Computed values

[LAK on r2SCAN geometries] non-crystalline In–Ga–Zn oxide with [In]:[Ga]:[Zn] = 1:3:2, Ga atom (bonded to 4 O; 2.16 Å from the defect) at an O vacancy (charge +2; the missing O was bonded to 1 In and 2 Ga; nearest metals Ga at 2.2 Å, In at 2.6 Å, Ga at 3.0 Å, Zn at 3.4 Å and In at 3.5 Å) (remark: such values missed their lab check; a learned potential made the glass; includes a lasting rearrangement of the glass): ⁷¹Ga quadrupolar coupling constant C_Q = 13.6 MHz
[LAK on r2SCAN geometries] InGaZnO4 (amorphous), Ga atom (bonded to 5 O; 3.89 Å from the defect) at an O vacancy holding one H (charge +1; as H on metal; the missing O was bonded to 2 In and 1 Zn; nearest metals In at 2.1 Å, In at 2.1 Å, Zn at 2.3 Å, Ga at 2.9 Å and Zn at 3.1 Å) (remark: such values missed their lab check; a learned potential made the glass; the structure isn't a minimum in HSE06): ⁷¹Ga quadrupolar coupling constant C_Q = 14.1 MHz